DFT results

## BH2Cl adsorbed on the Mo(321) surface
detailed balance with unit sticking on optB88-vdW//rev-vdW-DF2 results
remark: the same calculation in rev-vdW-DF2 missed its lab check on binding energies; some starts fell apart, so it may be short-lived
log10 of the desorption rate constant in s⁻¹ (200 °C): -9.4
log10 of the desorption rate constant in s⁻¹ (300 °C): -4.8
log10 of the desorption rate constant in s⁻¹ (400 °C): -1.6